Computed values

YMgZnIn (#216) by DFT (r2SCAN) => colour CIELAB (L*) 82, colour CIELAB (a*) -2, colour CIELAB (b*) -3, colour CIELAB (C*) 4